Computed values

Q: What does rev-vdW-DF2 give for tetragonal BiOI [P4/nmm]?
A: The lattice parameter a is 4.014 Å, the unit-cell parameter c is 9.212 Å, the D_calc is 7.873 g/cm^3, the avg. NN distance r_NN is 2.699 Å and the average layer-to-layer distance is 9.212 Å.
Measurements on it find a = 3.985, c = 9.129 Å (PbFCl type) and a density of 7.922 g/cm³ (tetragonal, 298 K).

Q: What does r2SCAN+rVV10 give for ordered W0.25Mo0.75Se0.25Te1.75 [P3m1]?
A: The lattice parameter a is 3.509 Å and the unit-cell parameter c is 28.14 Å.

Q: What does PBEsol give for ordered Ge0.375Si0.625 [R3m]?
A: The lattice parameter a is 3.911 Å and the unit-cell parameter c is 38.23 Å.

Q: What does PBEsol give for Li2NbBiO6 [R3]?
A: The lattice parameter a is 5.346 Å and the unit-cell parameter c is 14.29 Å.

Q: What does PBE give for IrPt4 [I4/m]?
A: The lattice parameter a is 6.243 Å, the unit-cell parameter c is 3.945 Å, the D_calc is 21.00 g/cm^3, the avg. NN distance r_NN is 2.776 Å and the shortest interatomic contact is 2.774 Å.

Task: estimate the PBEsol result for IrAgCo [Imm2].
Answer: lattice parameter a 2.692 Å, b lattice parameter 3.531 Å, unit-cell parameter c 8.844 Å, D_calc 14.18 g/cm^3, avg. NN distance r_NN 2.552 Å and shortest interatomic contact 2.483 Å

Task: estimate the PBEsol result for a Cl substitutional on O (Cl(O)) (site 2 of 2) in ordered Sr0.5Ca0.5TiO3 [I-42m] (8.33% Cl).
Answer: lattice parameter a 5.421 Å, unit-cell parameter c 8.274 Å, average bond length at the dopant site (2 nearest neighbors) 2.305 Å and atomic volume change ΔΩ/Ω_0 6.223 %

Q: What does PBE give for AlNi2As [Pmc2_1]?
A: The lattice parameter a is 3.598 Å, the b lattice parameter is 5.691 Å, the unit-cell parameter c is 5.321 Å, the D_calc is 6.684 g/cm^3, the avg. NN distance r_NN is 2.368 Å and the shortest interatomic contact is 2.328 Å.